Simulation summary

With LDA, we obtain for TiN a bulk elastic modulus of 319 GPa. When it is measured, the bulk modulus is 288 GPa (rock salt (B1)).
With HSE, we obtain for YAuCuSi2 in I-4m2 a bulk elastic modulus of 123 GPa.
Calculations on ScZnGaAl in No. 47 with HSE yield a bulk elastic modulus of 86 GPa.
With GGA-PBEsol, we obtain for LaSrSb2As2 in No. 38 a bulk elastic modulus of 53 GPa.
Calculations on Zn2SnSiN4 in No. 82 with PET-MAD-S 1.6 (machine-learned potential) yield a bulk elastic modulus of 171 GPa.
Calculations on ordered Ta0.5Nb0.5W in No. 216 with GGA-PBEsol yield a bulk elastic modulus of 260 GPa.
Calculations on Ba2Y2Ag2S2Te3Se in No. 8 with r²SCAN yield a bulk elastic modulus of 46 GPa.
With GGA-PBEsol, we obtain for Ni9CdIn2 in No. 164 a bulk elastic modulus of 177 GPa.
Calculations on NiPt3Au4 in No. 166 with EAM (force field) yield a bulk elastic modulus of 209 GPa.
With rVV10, we obtain for TiSn3SSe7 in No. 156 a bulk elastic modulus of 35 GPa.
With PET-OMat-S (machine-learned potential), we obtain for BeCu2SiTe4 in No. 82 a bulk elastic modulus of 54 GPa.
With GGA-PBEsol, we obtain for KIrSe2 in No. 160 a bulk elastic modulus of 62 GPa.
With GGA-PBEsol, we obtain for BaPb3Se4 in No. 65 a bulk elastic modulus of 50 GPa.
With LDA, we obtain for Pb3SnO in Pm-3m a bulk elastic modulus of 68 GPa.
With SOGGA, we obtain for ordered W0.5Mo0.5Ru in No. 123 a bulk elastic modulus of 326 GPa.
Calculations on Sc3SiC in No. 221 with GGA-PBEsol yield a bulk elastic modulus of 116 GPa.
Calculations on RbKLiP in No. 186 with HSE yield a bulk elastic modulus of 9 GPa.
With GGA-PBEsol, we obtain for Mg2PbSe4 in No. 121 a bulk elastic modulus of 21 GPa.
Calculations on NbSi4C2Ge3 in No. 44 with MACE-MPA-0 (machine-learned potential) yield a bulk elastic modulus of 90 GPa.
Calculations on K2AlO2F in No. 164 with HSE yield a bulk elastic modulus of 98 GPa.
Calculations on Nb6MoPt in No. 200 with GGA-PBEsol yield a bulk elastic modulus of 214 GPa.
With HSE, we obtain for CsNaMg2As2 in No. 99 a bulk elastic modulus of 21 GPa.
Calculations on NaScS2 in R3m with PET-MAD-S 1.6 (machine-learned potential) yield a bulk elastic modulus of 53 GPa.
With PET-MAD-S 1.6 (machine-learned potential), we obtain for SrCa2PbTe3Se in No. 6 a bulk elastic modulus of 39 GPa.